DFT results

compound; symmetry; theory; remark; relative total energy (I4/mmm phase taken as zero) [meV per atom]
Nb2O5 (niobium(V) oxide); P2/m; WC; doubtful: it includes the strain energy of another functional's geometry; -117.2